First-principles data

DFT-PBEsol run on AuK4RbAs2 in R-3m, No. 166 finished: formation energy per atom = -0.41 eV atom⁻¹
LAK run on Fe2YMg2 in I4/mmm, No. 139 finished: formation energy per atom = 0.27 eV atom⁻¹
PET-MAD-S 1.6 (machine-learned potential) run on SnPt4 in I4/m, No. 87 finished: formation energy per atom = -0.25 eV atom⁻¹
vdW-DF3-opt2 run on InScY2N4 in Pmmm, No. 47 finished: formation energy per atom = -1.43 eV atom⁻¹
rev-vdW-DF2 run on PtBa4 in P2/m, No. 10 finished: formation energy per atom = -0.44 eV atom⁻¹
DFT-PBEsol run on Cd2ZnTe3 in Cmc21, No. 36 finished: formation energy per atom = -0.38 eV atom⁻¹
r²SCAN+SOC run on AlZr2Si2 in Immm, No. 71 finished: formation energy per atom = -0.80 eV atom⁻¹
MACE-MPA-0+D3(BJ) (machine-learned potential) run on Zn3CaO4 in R-3m, No. 166 finished: formation energy per atom = -1.87 eV atom⁻¹
PBEsol+D3(BJ) run on AlGa4P4Sb in R3m (remark: doubtful: it includes the strain energy of another functional's geometry) finished: formation energy per atom = -0.27 eV atom⁻¹
DFT-r2SCAN run on Rh2CuAl in P4/mmm finished: formation energy per atom = -0.56 eV atom⁻¹
DFT-PBEsol run on NaSrIrH6 in P3m1 finished: formation energy per atom = -0.51 eV atom⁻¹
rev-vdW-DF2 run on GaCuPt2 in Cmmm, No. 65 finished: formation energy per atom = -0.41 eV atom⁻¹